With WC, we obtain for GaRhZr (Pnma, no. 62) an electronic density of states near the Fermi level (within about 0.4 eV) of 0.617 states/eV per atom.
With revTPSS, we obtain for rhombohedral CuLaO3 an electronic density of states near the Fermi level (within about 0.2 eV) of 0.262 states/eV per atom.
With LDA, we obtain for VNb8 (I4/mmm, no. 139) a computed energy gap of 0.00 eV.
With r2SCAN, we obtain for TiNiGe (P-62m) an electronic density of states near the Fermi level (within about 0.2 eV) of 0.598 states/eV per atom.
Calculations on Ga2AuRh4Fe (P4/mmm, no. 123) (+3% biaxial strain in the (001) plane) with LDA yield a computed energy gap of 0.00 eV.
With MACE-MPA-0 (machine-learned potential), we obtain for TiVNb16 (C2/m) a lowest optical phonon frequency at Γ (imaginary shown as negative) of 102.3 cm-1.
Calculations on VW3O8 (Immm) with mBEEF yield a magnetic moment of 0.00 Bohr magnetons per atom.
With PBEsol, we obtain for Fe6AlGe (P4/mmm) a cell volume per atom of 11.6 A^3/atom.
With rVV10, we obtain for C10H6F6N2O2 (P-1, no. 2) (at 6 GPa) (remark: doubtful: the cell isn't fully relaxed) an electron effective mass of 1.64 m_0.
With PET-OMat-S (machine-learned potential), we obtain for Pt7Ni2 (Fmmm, no. 69) a formation energy per atom of -0.06 eV/atom.
Calculations on GaFe2La (P63/mmc, no. 194) (on the lattice of LaFe2Si) with HSE06 yield a magnetic moment of 1.19 Bohr magnetons per atom.
With PBEsol, we obtain for ordered Sc0.125In0.75Ga0.125N (P3m1, no. 156) (remark: doubtful: the gap is so narrow that the bands may be inverted) an electron effective mass of 0.06 m_0.